According to r2SCAN, CrIr2Zn(102) surface in P4/mmm has a vacuum work function of 4.86 eV.
At the PBEsol level, Tb2Ir2Hg(001) surface in C2/c shows a vacuum work function of 3.35 eV.